Relaxed structures from a DFT study of the step O-H* + Ir(MeCp)(chd) → O-Ir(chd)* + MeCpH (chd = 1,3-cyclohexadiene) on α-cristobalite SiO2(101) with 4.9 single silanols per nm²

They can include metastable forms, forms that only their symmetry keeps from distorting, and reference structures, such as a clean host or a free molecule. Many lattices were held, and may come from another functional. Learned potentials proposed many of the starting structures, and made any amorphous part.

A slab (6 C, 23 H, 1 Ir, 64 O and 32 Si atoms), relaxed in r2SCAN+rVV10 with the first 40 atoms held:
126
Lattice="12.8567 0 0 -2.0524 12.6918 0 0 0 22" pbc="T T F"
H 7.08 2.814 4.75
H 3.353 5.987 4.75
H -0.375 9.16 4.75
H 8.755 12.333 4.75
H 1.73 0.184 5.224
H 10.859 3.357 5.224
H 7.132 6.53 5.224
H 3.405 9.703 5.224
O 5.86 1.102 6.082
Si 6.589 2.542 6.105
O 2.133 4.275 6.082
Si 2.862 5.715 6.105
O 11.262 7.448 6.082
Si -0.866 8.888 6.105
O 7.535 10.621 6.082
Si 8.264 12.061 6.105
O 9.266 0.518 6.524
O 5.539 3.691 6.524
O 1.812 6.864 6.524
O 10.942 10.037 6.524
Si 2.254 0.294 6.593
O 0 2.816 6.648
Si 11.383 3.467 6.593
O 9.129 5.989 6.648
Si 7.656 6.64 6.593
O 5.402 9.162 6.648
Si 3.929 9.813 6.593
O 1.675 12.335 6.648
O 2.383 1.84 7.04
O 11.512 5.013 7.04
O 7.785 8.186 7.04
O 4.058 11.358 7.04
Si 5.232 0.017 7.095
Si 1.505 3.19 7.095
Si 10.634 6.363 7.095
Si 6.907 9.536 7.095
O 7.806 2.577 7.164
O 4.078 5.75 7.164
O 0.351 8.923 7.164
O 9.48 12.096 7.164
Si 9.108 1.72 7.604
O 10.409 2.677 7.615
Si 5.378 4.892 7.606
O 6.681 5.847 7.617
Si 1.65 8.067 7.607
O 2.956 9.017 7.617
Si 10.775 11.238 7.598
O -0.774 12.188 7.619
O 5.272 0.636 8.584
O 1.535 3.825 8.577
O 10.672 7.009 8.57
O 6.922 10.166 8.58
O 8.937 1.156 9.107
O 5.182 4.325 9.108
O 1.442 7.52 9.115
O 10.516 10.664 9.085
O 9.202 5.32 9.942
Si 4.616 0.365 10.032
O 0.116 2.115 9.983
Si 0.879 3.545 10.019
Si 9.987 6.736 9.997
O 5.479 8.499 10.012
Si 6.265 9.919 10.03
O 1.776 11.642 9.988
O 8.961 7.932 10.336
O 3.592 1.577 10.355
O -0.159 4.736 10.362
O 5.255 11.128 10.379
Si 9.41 1.37 10.643
Si 5.655 4.52 10.646
Si 11.048 10.828 10.602
Si 1.911 7.707 10.656
O -0.338 10.183 10.718
O 10.881 0.756 10.901
O 7.137 3.924 10.878
O 3.383 7.087 10.873
O 9.528 2.937 11.026
O 5.754 6.083 11.049
O -1.672 12.381 11.028
Si 12.439 1.091 11.13
O 2.039 3.57 11.146
Si 8.682 4.308 11.105
O 11.14 6.735 11.134
Si 4.925 7.467 11.14
O 2.017 9.255 11.106
O 7.438 9.923 11.146
Si 1.166 10.636 11.113
O 5.763 0.381 11.171
Si 3.359 2.698 11.5
Si -0.394 5.872 11.491
Si 8.748 9.045 11.494
Si 5.063 12.253 11.539
O 8.351 0.604 11.585
O 4.622 3.707 11.59
O 0.867 6.88 11.585
O 10.029 10.034 11.582
O 8.907 5.044 12.549
O 1.253 11.422 12.526
O -0.162 1.779 12.589
O 5.085 8.154 12.609
H 0.758 1.757 12.894
O 3.01 1.966 12.915
H 9.81 4.99 12.896
O -0.739 5.164 12.921
H 5.988 8.236 12.945
O 8.45 8.306 12.915
H 3.371 1.077 13.035
H 8.669 7.366 12.964
H 4.607 10.671 13.037
O 4.961 11.566 13
H -0.397 4.273 13.058
H -1.298 8.186 13.346
H 0.739 7.415 14.109
H 10.715 10.366 14.079
Ir 0.544 10.781 14.192
C -1.17 8.412 14.409
C -1.294 9.907 14.583
C 0.204 7.937 14.904
H 10.86 7.915 14.934
C 1.025 9.127 15.349
H 2.092 8.945 15.469
H 0.116 7.229 15.738
C -0.831 10.562 15.779
C 0.452 10.134 16.201
H -1.31 11.432 16.213
H 1.002 10.664 16.971

A slab (6 C, 23 H, 1 Ir, 64 O and 32 Si atoms), relaxed in rev-vdW-DF2 with the first 40 atoms held:
126
Lattice="12.8567 0 0 -2.0524 12.6918 0 0 0 22" pbc="T T F"
H 7.08 2.814 4.75
H 3.353 5.987 4.75
H -0.375 9.16 4.75
H 8.755 12.333 4.75
H 1.73 0.184 5.224
H 10.859 3.357 5.224
H 7.132 6.53 5.224
H 3.405 9.703 5.224
O 5.86 1.102 6.082
Si 6.589 2.542 6.105
O 2.133 4.275 6.082
Si 2.862 5.715 6.105
O 11.262 7.448 6.082
Si -0.866 8.888 6.105
O 7.535 10.621 6.082
Si 8.264 12.061 6.105
O 9.266 0.518 6.524
O 5.539 3.691 6.524
O 1.812 6.864 6.524
O 10.942 10.037 6.524
Si 2.254 0.294 6.593
O 0 2.816 6.648
Si 11.383 3.467 6.593
O 9.129 5.989 6.648
Si 7.656 6.64 6.593
O 5.402 9.162 6.648
Si 3.929 9.813 6.593
O 1.675 12.335 6.648
O 2.383 1.84 7.04
O 11.512 5.013 7.04
O 7.785 8.186 7.04
O 4.058 11.358 7.04
Si 5.232 0.017 7.095
Si 1.505 3.19 7.095
Si 10.634 6.363 7.095
Si 6.907 9.536 7.095
O 7.806 2.577 7.164
O 4.078 5.75 7.164
O 0.351 8.923 7.164
O 9.48 12.096 7.164
Si 9.109 1.715 7.626
O 10.419 2.678 7.647
Si 5.379 4.888 7.628
O 6.691 5.848 7.648
Si 1.651 8.062 7.629
O 2.966 9.018 7.649
Si 10.776 11.233 7.622
O -0.764 12.188 7.651
O 5.272 0.645 8.597
O 1.539 3.835 8.587
O 10.676 7.018 8.582
O 6.924 10.178 8.591
O 8.922 1.14 9.138
O 5.169 4.311 9.139
O 1.43 7.5 9.145
O 10.5 10.651 9.117
O 0.117 2.098 10
Si 0.866 3.549 10.032
O 9.199 5.308 9.963
Si 9.978 6.742 10.016
O 5.475 8.488 10.029
Si 6.252 9.927 10.046
O 1.771 11.63 10.011
Si 4.604 0.371 10.053
O 8.927 7.938 10.345
O 3.558 1.584 10.37
O -0.2 4.738 10.362
O 5.219 11.135 10.389
Si 11.051 10.804 10.644
Si 9.415 1.349 10.683
Si 5.663 4.501 10.687
Si 1.917 7.68 10.696
O -0.333 10.13 10.748
O 10.888 0.703 10.932
O 7.146 3.872 10.911
O 3.394 7.036 10.908
O 9.57 2.924 11.074
Si 8.694 4.292 11.147
O 5.799 6.072 11.097
O -1.635 12.365 11.082
O 5.745 0.408 11.216
Si 12.449 1.074 11.171
O 2.022 3.604 11.181
O 11.128 6.765 11.174
Si 4.938 7.453 11.18
O 2.052 9.238 11.153
O 7.423 9.956 11.183
Si 1.173 10.616 11.153
Si 3.335 2.701 11.539
Si -0.416 5.862 11.525
Si 8.722 9.041 11.532
O 8.347 0.595 11.645
O 0.87 6.856 11.646
O 10.027 10.017 11.647
Si 5.041 12.247 11.582
O 4.62 3.7 11.652
O -0.165 1.787 12.636
O 8.908 5.044 12.601
O 1.251 11.416 12.576
O 5.095 8.159 12.658
H 0.766 1.764 12.947
O 8.385 8.277 12.949
O 2.953 1.96 12.957
H 9.823 4.988 12.95
O -0.788 5.124 12.951
H 8.616 7.327 12.991
H 6.009 8.208 13.004
O 4.921 11.535 13.044
H 3.323 1.064 13.087
H -0.464 4.209 13.064
H 4.641 10.602 13.057
H -1.313 8.154 13.472
H 0.755 7.392 14.197
H 10.731 10.363 14.185
Ir 0.575 10.774 14.256
C -1.155 8.4 14.535
C -1.268 9.902 14.69
C 0.233 7.925 15.006
H 10.88 7.912 15.094
C 1.066 9.117 15.43
H 2.143 8.931 15.533
H 0.159 7.215 15.852
C -0.782 10.571 15.876
C 0.51 10.139 16.284
H -1.259 11.45 16.316
H 1.077 10.673 17.05

A slab (6 C, 23 H, 1 Ir, 64 O and 32 Si atoms), relaxed in PBEsol with the first 40 atoms held:
126
Lattice="12.8567 0 0 -2.0524 12.6918 0 0 0 22" pbc="T T F"
H 7.08 2.814 4.75
H 3.353 5.987 4.75
H -0.375 9.16 4.75
H 8.755 12.333 4.75
H 1.73 0.184 5.224
H 10.859 3.357 5.224
H 7.132 6.53 5.224
H 3.405 9.703 5.224
O 5.86 1.102 6.082
Si 6.589 2.542 6.105
O 2.133 4.275 6.082
Si 2.862 5.715 6.105
O 11.262 7.448 6.082
Si -0.866 8.888 6.105
O 7.535 10.621 6.082
Si 8.264 12.061 6.105
O 9.266 0.518 6.524
O 5.539 3.691 6.524
O 1.812 6.864 6.524
O 10.942 10.037 6.524
Si 2.254 0.294 6.593
O 0 2.816 6.648
Si 11.383 3.467 6.593
O 9.129 5.989 6.648
Si 7.656 6.64 6.593
O 5.402 9.162 6.648
Si 3.929 9.813 6.593
O 1.675 12.335 6.648
O 2.383 1.84 7.04
O 11.512 5.013 7.04
O 7.785 8.186 7.04
O 4.058 11.358 7.04
Si 5.232 0.017 7.095
Si 1.505 3.19 7.095
Si 10.634 6.363 7.095
Si 6.907 9.536 7.095
O 7.806 2.577 7.164
O 4.078 5.75 7.164
O 0.351 8.923 7.164
O 9.48 12.096 7.164
Si 9.111 1.719 7.621
O 10.417 2.679 7.635
Si 5.38 4.89 7.624
O 6.689 5.848 7.636
Si 1.652 8.065 7.627
O 2.964 9.019 7.636
Si 10.776 11.236 7.617
O -0.766 12.187 7.639
O 5.262 0.617 8.605
O 1.537 3.832 8.583
O 10.677 7.008 8.58
O 6.928 10.167 8.589
O 8.938 1.171 9.142
O 5.186 4.336 9.143
O 10.499 10.68 9.119
O 1.451 7.534 9.155
O 0.108 2.111 9.993
Si 0.864 3.554 10.025
O 9.173 5.328 9.961
Si 9.973 6.745 10.009
O 5.436 8.51 10.013
Si 6.243 9.928 10.035
Si 4.605 0.369 10.067
O 1.741 11.651 10.061
O -0.193 4.747 10.346
O 8.942 7.955 10.322
O 3.585 1.603 10.367
O 5.238 11.155 10.363
Si 9.393 1.392 10.694
Si 5.637 4.543 10.7
Si 1.886 7.72 10.719
Si 11.01 10.841 10.656
O -0.377 10.181 10.785
O 10.868 0.784 10.983
O 7.119 3.947 10.975
O 3.366 7.116 10.985
O 9.513 2.962 11.096
O 5.741 6.11 11.107
O -1.695 12.394 11.105
O 5.748 0.399 11.221
Si 12.435 1.125 11.188
O 2.02 3.61 11.164
Si 8.672 4.344 11.169
O 11.118 6.758 11.165
Si 4.92 7.507 11.197
O 1.979 9.268 11.197
O 7.4 9.934 11.179
Si 1.123 10.653 11.201
Si 3.331 2.713 11.528
Si -0.427 5.859 11.511
Si 8.709 9.036 11.517
O 8.332 0.613 11.636
O 0.844 6.863 11.641
O 9.986 10.039 11.644
Si 5.048 12.243 11.57
O 4.597 3.726 11.652
O -0.127 1.862 12.628
O 8.941 5.115 12.6
O 5.166 8.235 12.649
O 1.191 11.453 12.621
H 0.825 1.855 12.889
O 2.925 1.964 12.932
O -0.813 5.103 12.919
H 9.878 5.066 12.899
H 8.603 7.291 12.93
H 6.104 8.242 12.94
O 8.364 8.244 12.913
H 3.252 1.046 13.034
H -0.51 4.175 13
H 4.821 10.533 12.993
O 4.927 11.503 13.011
H 11.511 8.151 13.667
H 0.771 7.465 14.291
H 10.74 10.39 14.307
Ir 0.566 10.822 14.311
C -1.131 8.447 14.708
C -1.242 9.948 14.806
C 0.277 8 15.12
H 10.936 7.982 15.331
C 1.107 9.206 15.487
H 2.191 9.035 15.557
H 0.258 7.296 15.975
C -0.732 10.658 15.955
C 0.575 10.244 16.335
H -1.202 11.548 16.386
H 1.163 10.802 17.07
